DFT results

Q: What does DFT-PBEsol give for hexagonal Al3MnNi2Y3 in P-62m, No. 189 (-2.25% biaxial strain in the (0001) plane)?
A: The volume is 17.8 Å³ per atom.